| formula | symmetry | system | theory | remark | weakest principal silicon-29 hyperfine coupling [MHz] | ²⁹Si principal hyperfine coupling constant (intermediate in magnitude) [MHz] | silicon-29 hyperfine interaction along the principal axis of strongest coupling [MHz] |
|---|---|---|---|---|---|---|---|
| 3C-SiC | F-43m | nickel on the silicon site, 3C polytype, charge -1, spin 3/2, about Td symmetry, nucleus: Si with 4 C at 1.85 to 1.90 Å, 3.07 Å from the atom with the most spin, mean of 12 alike | HSE | the isotropic part lacks core polarization | 0.13 | 0.39 | -0.94 |
| diamond cubic Si | - | complex formed by a substitutional bismuth impurity and a native silicon interstitial, charge 0, spin 1/2, about Cs symmetry, nucleus: Si with 4 Si at 2.29 to 2.36 Å, 3.69 Å from the atom with the most spin, mean of 2 alike | HSE | the isotropic part lacks core polarization | -32.2 | -32.9 | -37.4 |
| zircon-type HfSiO4 | - | complex formed by titanium on the hafnium site and a vacant hafnium site, charge -1, spin 1/2, about C1 symmetry, nucleus: Si with 4 O at 1.61 to 1.69 Å, 1.69 Å from the atom with the most spin | HSE | this charge is never the stable one; the isotropic part lacks core polarization | 30.7 | 33.4 | 34.3 |